First-principles data

With DFT-r2SCAN, we obtain for orthorhombic Au1 Fr1 S1 (#63) a volume of 39.5 Å³ per atom.